Calculations on fcc Pd (001) (t_film = 7.8 Å) with PET-OMAD-S (machine-learned potential) yield a specific surface energy of 1.77 J m-2. Measurements on Pd (fcc, Fm-3m) find a mean surface energy of 2.1 J/m². With PBE, we obtain for NiCr2Se4 (nickel chromium selenide) (Fd-3m) (remark: doubtful) a magnetic moment of 0.63 Bohr magnetons per atom. With PBEsol, we obtain for a sheet of WMoSTe3 (Pmc21) (2 layers) (remark: doubtful) an ionisation energy of 4.31 eV. Calculations on wurtzite GaAs (10-10) (t_film = 13.7 Å) with HSE06@PBE yield a calculated minimum direct band gap of 1.617 eV. When bulk GaAs (cubic, F-43m) is measured, the band gap is 1.4 eV (298 K). With PBE, we obtain for the (110) facet of purple plague (AuAl2) (Fm-3m) (t_film = 10.7 Å) an E_vac − EF of 4.61 eV. Calculations on a neutral Bi monovacancy (V_Bi) (site 1 of 2) in Bi2Sb2SeTe5 (Cm) (30-atom supercell, elemental reference states) with PET-OMat-S+D3(BJ) (machine-learned potential) yield a formation energy of 2.00 eV. Calculations on ordered InCl0.5I0.5 (C2/m) with LAK (remark: doubtful: it includes the strain energy of another functional's geometry) yield a formation energy from the elements of -0.93 eV/atom. With PBEsol, we obtain for the (100) surface of CoNiSi4 (C2/m) (12.3 Å film) an E_vac − EF of 4.93 eV.